DFT results

Formula, System, Method, Remark, log10 of the reactive sticking coefficient at 250 °C
clean (100)-oriented TiN surface, "reaction [C4H9S]* + RuCpEt(CO)2 → [C4H9S]Ru(C5H5)Et(CO)* + CO (RuCpEt(CO)2 = dicarbonyl(cyclopentadienyl)(ethyl)ruthenium) at a full inhibitor layer of butanethiol (bound by BuSH → C4H9S* + ½ H2; 5.6 per nm²), less one molecule per cell,, 1.78 nm² supercell, gas pressure 10 Pa", transition-state theory on r2SCAN+rVV10, "not checked against measurements; a higher saddle may lie on the way; from a constrained structure, not a true saddle; the reference layer relaxed to a lower form; with estimated vibrations", -33.6